{"formula": "ZrReB₄", "sg": "#187", "xc": "r2SCAN+rVV10", "remark": "doubtful: it includes the strain energy of another functional's geometry", "heat of formation [eV/atom]": -0.37}